First-principles data

1. K2SF6 in Fm-3m: WC hole mass (harmonic mean over directions) 5.159 m_e
2. Sr2NaO2Br in R-3m: r²SCAN+D4 (remark: doubtful) hole mass (harmonic mean over directions) 4.611 m_e
3. ordered Ge0.2Si0.8C in I-4m2: DFT-PBEsol (remark: doubtful) hole mass (harmonic mean over directions) 0.470 m_e
4. LiThNSe in R-3m: r²SCAN+SOC hole mass (harmonic mean over directions) 1.027 m_e
5. SrY2F8 in C2/m: DFT-r2SCAN hole mass (harmonic mean over directions) 4.006 m_e
6. lithium barium antimonide (Li4BaSb2) in R-3m: TASK hole mass (harmonic mean over directions) 0.414 m_e
7. Cs-K-Be-Bi compound Cs2K2BeBi2 in R3m: HLE16 (remark: doubtful) hole mass (harmonic mean over directions) 2.789 m_e
8. lanthanum lead titanium oxide (La2PbTiO6) in R-3: DFT-r2SCAN hole mass (harmonic mean over directions) 0.835 m_e
9. Cs2RuZnC6N6 in Fm-3m: TASK hole mass (harmonic mean over directions) 2.108 m_e
10. MgIn2GeO6 in R3: DFT-PBEsol hole mass (harmonic mean over directions) 1.913 m_e, shear modulus (Hill average) 79.92 GPa, Young's modulus (Hill average) 204.6 GPa, elastic constant C11 303.5 GPa, elastic constant C12 134.7 GPa
11. VNO in P21/c: DFT-PBEsol hole mass (harmonic mean over directions) 0.732 m_e, shear modulus (Hill average) 118.2 GPa, Young's modulus (Hill average) 307.5 GPa, Poisson's ratio (Hill average) 0.301, longitudinal speed of sound in a polycrystal 9.029 km/s
12. Zr-Au-Al compound ZrAuAl in F-43m: DFT (LDA) hole mass (harmonic mean over directions) 0.245 m_e, shear modulus (Hill average) 60.75 GPa, Young's modulus (Hill average) 158.8 GPa, elastic constant C11 204.0 GPa, elastic constant C12 103.2 GPa
13. HgSb2S4 in C2/m: DFT-r2SCAN (remark: doubtful) hole mass (harmonic mean over directions) 0.852 m_e
14. SrGeS2 in R-3m: vdW-DF2 hole mass (harmonic mean over directions) 0.535 m_e
15. Cs2GeS3 in C2/m: DFT-r2SCAN (remark: doubtful) hole mass (harmonic mean over directions) 2.038 m_e
16. Ba2CaPbTe4 in P2/m: rSCAN (remark: doubtful) hole mass (harmonic mean over directions) 0.621 m_e